Calculated properties

Within MACE-MPA-0 (machine-learned potential), Pb4 S1 Se3 in No. 12 is found to have a bulk modulus of 45 GPa.
Within DSH, face-centered cubic Ar (at 1.5 GPa) is found to have a computed smallest direct gap of 14.37 eV. In experiments on Ar (solid, Fm-3m) at ambient pressure, the band gap is 14.17 eV (exciton absorption spectrum).
Al1 B2 La1 O6 in No. 148 was studied in HSE06+BSE (remark: doubtful), where its binding energy of the lowest direct exciton equals 1.415 eV, its energy of the lowest bright exciton equals 6.328 eV and its refractive index at 589 nm with excitons equals 1.812.
O11 Sr1 Ta4 in No. 182 (+1% uniaxial strain along [1-100]) was studied in hybrid DFT (HSE06), where its computed band gap equals 5.05 eV.
Cd5 Hg1 S3 Te3 in No. 8 (+1.6% biaxial strain in the (001) plane, other dimensions held) was studied in M06-SX, where its computed band gap equals 1.12 eV.
Al3 Ba1 Cu6 Eu2 in No. 12 (+2.4% biaxial strain in the (010) plane) was studied in hybrid DFT (HSE06), where its density of states within about 0.4 eV of the Fermi level equals 0.420 states/eV per atom, its spin polarisation near the Fermi level equals -1.83 % and its largest spin moment on one atom equals 6.979 μB.
Ba1 Mo1 O6 P1 in No. 149 was studied in DFT (r2SCAN), where its elastic constant C44 equals 36.82 GPa, its largest spin moment on one atom equals 0.836 μB, its Poisson's ratio (Hill average) equals 0.327, its longitudinal speed of sound in a polycrystal equals 6.080 km/s, its transverse speed of sound in a polycrystal equals 3.081 km/s and its elastic Debye temperature equals 429.9 K.
Within GW (G₀W₀@r²SCAN), Cs3 F1 S1 in No. 221 is found to have an extinction coefficient at 589 nm of 0.000.